formula	space group	system	method	d_min(S-Mo) [Å]	d_min(S-C) [Å]	offset of the sulfur atom from the closest occupied molybdenum site (perfect-crystal position) [Å]	S displacement from the center of the nearest C vacancy [Å]
dimolybdenum carbide	Pbcn	interstitial S (S_i) diffusion, resting configuration: S on an C site, C pushed out, highest-energy saddle for in-plane (010) diffusion, S bonded to 6 Mo and 2 C, C atoms shifted from lattice positions	r2SCAN	2.24	2.73	1.89	2.0